Computed values

We ran DFT (r2SCAN) on dissolved Cr in Al₂Pt (Fm3̄m) (chemical potentials bounded by the elemental phases or spontaneous vacancy formation, competing compounds not considered) (remark: this method missed its lab check) and found that its Pt-rich equilibrium activation enthalpy of diffusion via V_Al, with its most stable site as the zero of energy is 2.05 eV and its activation energy for Al-vacancy-mediated diffusion at equilibrium under Al-rich conditions, referenced to the most stable site is 3.77 eV.
When dissolved La in AlNi (Pm3̄m) (chemical potentials bounded by the elemental phases or spontaneous vacancy formation, competing compounds not considered) is calculated with DFT (r2SCAN) (remark: this method missed its lab check; this route is in doubt), the Ni-rich equilibrium activation enthalpy of diffusion via V_Al, with its most stable site as the zero of energy is 2.24 eV and the activation energy for Al-vacancy-mediated diffusion at equilibrium under Al-rich conditions, referenced to the most stable site is 3.29 eV.
When dissolved Mn in OsAl (Pm-3m) (rich limits set by the pure elements or spontaneous vacancies, ignoring other compounds) is calculated with DFT (r2SCAN) (remark: this method missed its lab check), the Os-rich equilibrium activation enthalpy of diffusion via V_Al, with its most stable site as the zero of energy is 7.23 eV and the activation energy for Al-vacancy-mediated diffusion at equilibrium under Al-rich conditions, referenced to the most stable site is 9.67 eV.
When dissolved Hf in Al₃Nb (I4/mmm) (chemical potentials bounded by the elemental phases or spontaneous vacancy formation, competing compounds not considered) is calculated with RPBE on r²SCAN geometries (remark: the same calculation in r2SCAN missed its lab check; this route is in doubt), the Nb-rich equilibrium activation enthalpy of diffusion via V_Al, with its most stable site as the zero of energy is 2.51 eV and the activation energy for Al-vacancy-mediated diffusion at equilibrium under Al-rich conditions, referenced to the most stable site is 5.26 eV.
When dissolved Sb in AuAl2 (Fm-3m) (rich limits set by the pure elements or spontaneous vacancies, ignoring other compounds) is calculated with PBEsol on r²SCAN geometries (remark: the same calculation in r2SCAN missed its lab check), the Au-rich equilibrium activation enthalpy of diffusion via V_Al, with its most stable site as the zero of energy is 1.78 eV and the activation energy for Al-vacancy-mediated diffusion at equilibrium under Al-rich conditions, referenced to the most stable site is 3.00 eV.
We ran DFT (r2SCAN) on dissolved V in AlRh (Pm3̄m) (chemical potentials bounded by the elemental phases or spontaneous vacancy formation, competing compounds not considered) (remark: this method missed its lab check) and found that its Rh-rich equilibrium activation enthalpy of diffusion via V_Al, with its most stable site as the zero of energy is 2.81 eV and its activation energy for Al-vacancy-mediated diffusion at equilibrium under Al-rich conditions, referenced to the most stable site is 6.08 eV.